{"formula": "RuCp2 adsorbed on diamond(100)-(2×1), with one H on each dimer atom", "case": "coverage 0.99 × 10¹⁴ cm⁻², molecular state", "xc": "RPBE-D3//r2SCAN+rVV10", "remark": "not checked against measurements", "adsorption energy (negative if bound) [eV]": -0.46}
{"formula": "H2O adsorbed on hydroxylated wurtzite ZnO(10-10), with 3.0 terminal OH, 3.0 bridging OH and 3.0 H2O per nm²", "case": "coverage 0.75 × 10¹⁴ cm⁻², molecular state", "xc": "rev-vdW-DF2//r2SCAN+rVV10", "remark": "not checked against measurements", "adsorption energy (negative if bound) [eV]": -0.58}
{"formula": "Sn(NMe2)4 adsorbed on bare CoSi2(111), ending in a Si-Co-Si trilayer", "case": "coverage 0.91 per nm², intact", "xc": "r2SCAN+rVV10", "remark": "not checked against measurements; partly dissociated, with a bond stretched by over 18%; at best metastable, as a reacted form is lower in r2SCAN+rVV10", "adsorption energy (negative if bound) [eV]": -4.24}
{"formula": "CF4 adsorbed on bare Mo(110)", "case": "coverage 0.89 per nm², intact", "xc": "vdW-DF2", "remark": "the same calculation in r2SCAN+rVV10 missed its lab check", "adsorption energy (negative if bound) [eV]": -0.16}